Computed values

orthorhombic La₂Co₂NiPt (space group Pmma, No. 51) (1/1 SL) was studied in PBEsol+DMFT, where its largest paramagnetic-state d-shell local moment at long times equals 0.533 μB, its largest instantaneous d-shell moment m_inst equals 1.518 μB and its quasiparticle mass renormalisation equals 1.837.

tetragonal BaAu₂Al₂ (space group P4/nmm, No. 129) was studied in r²SCAN, where its reflectivity at 589 nm equals 64.89 %, its imaginary part of the refractive index at 589 nm equals 3.798 and its imaginary part of the refractive index at 193 nm equals 1.739.

Within PET-OMat-S (machine-learned potential), monoclinic Ag₂AlInSe₄ (space group Pm, No. 6) (1/1 SL) is found to have a Debye temperature derived from elastic moduli of 178.5 K.

Within BEEF-vdW, tetragonal InBi (space group P4/nmm, No. 129) is found to have a DOS within ~0.4 eV of EF of 0.352 states/eV per atom.

Within HSE, orthorhombic V₂B₃ (space group Cmcm, No. 63) is found to have a DOS within ~0.4 eV of EF of 0.300 states/eV per atom.

monoclinic ZrSnS₂TeSe (space group Cc, No. 9) (1/1 SL) was studied in rVV10 (remark: doubtful: it includes the strain energy of another functional's geometry), where its formation enthalpy equals -0.79 eV atom⁻¹.

orthorhombic Pd₅Sn (space group Cmmm, No. 65) was studied in DFT-LDA, where its DOS within ~0.4 eV of EF equals 0.740 states/eV per atom.

Within HSE, trigonal In₄Bi (space group P-3m1, No. 164) (remark: doubtful: differences from other cells or methods may come from unequal k-meshes, smearings or other settings) is found to have a DOS within ~0.4 eV of EF of 0.412 states/eV per atom.

orthorhombic TaAl₂ (space group Pnma, No. 62) was studied in PET-OMat-S (machine-learned potential), where its formation enthalpy equals -0.27 eV atom⁻¹.

Within SevenNet-0 (machine-learned potential), orthorhombic Ta₂Nb₂FePt (space group Cmmm, No. 65) (2/2 SL) is found to have a Hill shear modulus of 37.85 GPa, an E_VRH of 107.6 GPa, a Poisson's ratio (Hill) of 0.422, a vL (polycrystal) of 4.596 km/s, a speed of sound (shear waves, polycrystal) of 1.691 km/s and a Debye temperature derived from elastic moduli of 223.6 K.

Within DFT-LDA, trigonal Sc₃Pt₂ (space group P-3m1, No. 164) (remark: doubtful: it includes the strain energy of another functional's geometry) is found to have a formation enthalpy of -1.05 eV atom⁻¹.

Within LAK, tetragonal NiPdSi (space group P4/nmm, No. 129) is found to have a calculated band gap Eg of 0.00 eV.